Simulation summary

crystal  case  theory  remark  energy of the conduction valley at 0.25 of the way from K to H relative to the band edge in the undoped host [eV]  change on doping in the energy of the conduction valley at 0.25 of the way from K to H relative to the band edge [eV]
2H-WS$_{2}$:Hf (P63/mmc, [Hf] = 7.7×10²⁰ cm⁻³, 4.17% of W sites)  bulk layered crystal, periodic array of neutral dopants, at the undoped r2SCAN+rVV10 lattice, no spin-orbit coupling  LAK on r2SCAN+rVV10 geometries  not checked against measurements; its carriers just fill a band of the ordered array, and might be free in a random alloy  0.163  0.022